Simulation summary

Ta3Nb5N8 (tantalum niobium nitride) (Pm), neutral N vacancy (site 3 of 4), cell size N_atoms = 32; DFT (PBEsol); density of states within about 0.4 eV of the Fermi level 0.277 states/eV per atom
VSe2 (vanadium selenide) (P-3m1); DFT-LDA (remark: not the ground state; doubtful: it includes the strain energy of another functional's geometry); energy of formation -0.72 eV/atom